At the HSE06 level, AlCa2F7 (Pnma, No. 62) shows a calculated minimum direct band gap of 9.60 eV.
At the r2SCAN+rVV10 level, Cu2CSe3 (P1, No. 1) shows a magnetization M of 0.00 μB/atom.